- K2Pb2Ge2O7 in P-3: r2SCAN meta-GGA magnetic moment 0.00 μB per atom
- MnAsO2(OH) in Cc: BEEF-vdW magnetic moment 0.00 μB per atom
- lutetium tantalum nitride (Lu3Ta2N6) in I4/mmm: r2SCAN meta-GGA magnetic moment 0.00 μB per atom
- Ca-La-Ag compound CaLaAg in Pnma: r2SCAN meta-GGA magnetic moment 0.00 μB per atom
- Li3NiO4 in P41212: r²SCAN+U magnetic moment 0.12 μB per atom
- P2S2Br4 in P1: r²SCAN+D4 magnetic moment 0.00 μB per atom
- rubidium lithium rhodium iodide (Rb2LiRhI6) in Fm-3m: r2SCAN meta-GGA magnetic moment 0.00 μB per atom
- Mn-Rh-Pt-Zn compound Mn6Rh5Pt5Zn4 in P4/m: DFT (PBE) magnetic moment 0.00 μB per atom
- lanthanum rhodium platinum silicide (La2RhPt4Si3) in Ibam: r2SCAN meta-GGA magnetic moment 0.00 μB per atom
- Ra2NiPoO6 in R-3m: r²SCAN+U magnetic moment 0.00 μB per atom
- W3Mo2Se6Cl6 in P31m: r²SCAN+rVV10 magnetic moment 0.00 μB per atom
- barium oxide (BaO) in F-43m: r2SCAN meta-GGA magnetic moment 0.00 μB per atom